DFT results

Task: estimate the PBEsol ΔSCF on r2SCAN geometries result for the complex formed by Be replacing B and Si replacing B (Be_B–Si_B) in cubic boron nitride (charge 0, atom: Si with 4 N at 1.65 to 1.69 Å, part of the defect) (remark: such values missed their lab check; the frozen core may make Si's shifts 10 to 20% too large).
Answer: Si 2p XPS chemical shift vs. Si on the B site (q = +1) -0.81 eV

Q: What does PBEsol on rescaled r2SCAN geometries give for a free-standing 1.14 nm thick (100) film of rhodium (space group Fm-3m, no. 225) (6-atomic-layer slab, ordered Cl adsorption on the top side at a coverage of 6.9 × 10¹⁴ atoms/cm²) (remark: functionals differ widely on its moments)?
A: The largest local magnetic moment on any atom is 0.00 μB.

Task: estimate the r2SCAN+rVV10 result for the reaction N-Ta(NtBu)(NEt2)2* + H → N-Ta(NtBu)(NEt2)(NEtCHMe)* + H2 (hydrogen abstraction by a radical; following N-H* + Ta(NtBu)(NEt2)3 → N-Ta(NtBu)(NEt2)2* + HNEt2; the grafted Ta is bonded to one N of the surface) on θ-TaN(0001) terminated by a full layer of NH at the sites of the next N layer (lateral cell area of 0.89 nm²) (remark: not checked against measurements; its electronic state is in doubt; no saddle was found; the path ends above the lowest product, and the step's own rise may be far lower).
Answer: energetic span δE, max(Ej − Ei) with state j after state i, desorption included 0.05 eV

Task: estimate the LAK ΔSCF on r2SCAN geometries result for an O atom (of a hydroxyl; neighbours Ga at 1.88 Å (which has 3 O), Ga at 1.90 Å (4 O); H at 1.013 Å; 1.01 Å from the defect) at an O vacancy holding two H (charge +2; as one H on metal and a hydroxyl; the missing O was bonded to 1 In and 2 Ga; nearest metals Ga at 1.8 Å, Ga at 1.9 Å, In at 2.5 Å, Ga at 3.2 Å and Ga at 3.6 Å) in a-In-Ga-O (cation ratio In:Ga = 1:5) (remark: a learned potential made the glass; without the cell's charged background, about 0.2 eV higher per unit of positive charge).
Answer: core-electron binding energy shift ΔCEBE of O 1s from the O mean in the defect-free film 1.62 eV

Task: estimate the r2SCAN with a full core hole result for an O atom (neighbours Ga at 1.91 Å (which has 4 O), Ga at 1.94 Å (5 O), Ga at 2.02 Å (4 O), Zn at 2.35 Å (4 O)) in a-Ga-Zn-O (cation ratio Ga:Zn = 1:2) (sample from quench run 7, no defects, structurally rearranged to lower energy, line broadening of 1 eV, absolute energy scale set by the measured peak of ZnO) (remark: not checked against measurements; a learned potential made the glass).
Answer: maximum cross-section σ_max of the 1st of 2 O K-edge absorption peaks 1.24 Mb and O K-edge absorption cross section at the 2nd of 2 peaks 1.04 Mb

Task: estimate the PBEsol ΔSCF on r2SCAN+rVV10 geometries result for a C atom (in C4H12HfN2; bonded to 3 H and N; C-N 1.47 Å; one of 3 alike) of the adsorbed product of the step Hf(NMe2)3* → Hf(NMe2)2* + NMe2* (earlier: Hf(NMe2)4 dissociates at its bond to NMe2) on pristine (10-10)-oriented slab of wurtzite-phase ZnO (at a coverage of 0.75/nm²) (remark: not checked against measurements; bonds had lengthened beforehand, which the equation doesn't show; the product may have lower forms).
Answer: C 1s core-level shift (CLS) vs. C bonded to 3 H and N in gas-phase TDMAH, averaged over 8 such atoms -0.28 eV

Q: What does DFT (r2SCAN) give for an O atom (bonded to 4 In; 3.76 Å from the defect) at interstitial H (charge +1; as a hydroxyl; nearest metals Ga at 2.4 Å, In at 2.6 Å, Ga at 2.6 Å, In at 2.9 Å and In at 2.9 Å) in amorphous In-Ga-Zn oxide (In:Ga:Zn = 3:1:1) (remark: not checked against measurements; a learned potential made the glass; without the cell's charged background, about 0.2 eV higher per unit of positive charge; with the core hole its sign may differ)?
A: The initial-state oxygen 1s core-electron binding energy minus its mean value in the film without defects is 0.19 eV and the initial-state ΔBE(O 1s) vs. the same atom without the defect is 0.07 eV.

Q: What does hybrid DFT (HSE06) give for N on O's site next to Y on Zr's site in HfZrO4 (space group Pc) (polar orthorhombic phase, Hf and Zr in alternate (001) planes, charge +1, spin 1/2, on the O site with 2 Hf and 1 Zr at a mean 2.11 Å, about C1 symmetry, nucleus: O with 1 N at 1.36 Å, 1 Hf at 2.10 Å and 1 Zr at 2.26 Å, 1.36 Å from the atom with the most spin)?
A: The Fermi contact hyperfine coupling a_iso of ¹⁷O is -22.6 MHz, the anisotropic ¹⁷O hyperfine coupling constant b (A∥ = a + 2b) is -40.1 MHz, the ¹⁷O CQ is -10.6 MHz, the asymmetry parameter η is 0.46, the net unpaired spin inside the atomic Voronoi polyhedron is 0.223 electrons and the s-orbital spin population in the atom's PAW sphere is 0.004 electrons.

Task: estimate the HSE06-D3(BJ)//r2SCAN+rVV10 result for the reaction Ti(NMe2)4 → Ti(NMe2)3* + NMe2* (dissociative adsorption) on GaAs(110) clean surface (lateral cell area of 1.35 nm²) (remark: not checked against measurements).
Answer: precursor-state adsorption energy before reaction (negative = bound) -1.76 eV and reaction energy from separated reactants to product -1.66 eV

Q: What does r2SCAN-D4//ωB97X-D3(BJ) give for the gas-phase ion-pair formation e⁻ + Rh(iPr-amd)(C2H4) → Rh(C2H4)⁺ + iPr-amd⁻ + e⁻ (iPr-amd: N,N'-diisopropylacetamidinato) (remark: not checked against measurements)?
A: The thermochemical onset at 0 K is 8.62 eV.

Task: estimate the hybrid DFT (HSE06) result for the complex formed by Ge replacing Si and Cu at an interstitial site (Ge_Si–Cu_i) in α-quartz silica (charge +2, spin 1/2, about C1 symmetry, nucleus: O with 2 Si at 1.68 to 1.69 Å and 1 Cu at 1.90 Å, 1.9 Å from the atom with the most spin).
Answer: local p-channel spin population (PAW-sphere projection) 0.041 electrons

Q: What does r2SCAN+rVV10 give for HfO2 in the polar orthorhombic Pca2_1 structure with Gd replacing 12.5% and Si replacing 6.25% of the cations, charge-balanced by vacancies on 3.12% of the O sites (zero stress, one Hf26Gd4Si2O62 special quasirandom structure (SQS)) (remark: the polar phase is strongly distorted)?
A: The mean bond length at Gd sites is 2.318 Å and the mean bond length at Si sites is 1.660 Å.